YN (Fm-3m), (001) surface, 12.1 Å film by LDA → E$_{vac}$ − E$_{CBM}$ 3.42 eV